Computed values

compound & case & method & remark & core-level N 1s binding energy (from the vacuum level of the adsorbate-free surface, calibrated to one measured line) [eV] & core-level N 1s binding-energy shift (relative to the substrate's own line) [eV] \\
\hline
β-Si3N4(0001) with 6.0 NH2 and 6.0 NH per nm² & N atom (in C6H23HfN6Ti; bonded to 2 C and Ti; one of 3 alike) of the adsorbed product of the step Hf-N-H* + Ti(NMe2)4 → Hf-N-Ti(NMe2)3* + HNMe2 (earlier: HfCl4 binds at N-H and loses Cl as HCl, then NH3 replaces the grafted group's Cl with NH2, releasing HCl (three times)), coverage 0.67 per nm² & PBEsol ΔSCF on r²SCAN+rVV10 geometries & its lab check passed, but had no case like this; the product may have lower forms & 401.17 & 0.62 \\